Simulation summary

the gas-phase protolysis Rh(CH2CHCH2)(CO)2 + HBr → RhBr(CO)2 + CH3CHCH2 was studied in ωB97X-D3(BJ), where its distance between the newly bonded Rh and Br atoms in the first product equals 2.37 Å, its Rh–Br Mayer bond order in the first product (new bond) equals 0.84, its charge on Rh in the first product from Hirshfeld population analysis equals 0.24 e, its d(H–C) of the new bond in the second product equals 1.10 Å and its H-C Mayer BO (bond formed, product 2) equals 0.96.